We ran PBE0-D3(BJ) on gaseous BCl3(OH2) and found that its molecular dipole moment is 4.60 D, its ε_HOMO is -8.36 eV, its calculated E_gap (HOMO-LUMO) is 7.25 eV, its ZPVE is 88.1 kJ/mol, its standard entropy S° at 298 K is 347 J/(mol K) and its strongest IR band position (harmonic) is 891 cm^-1.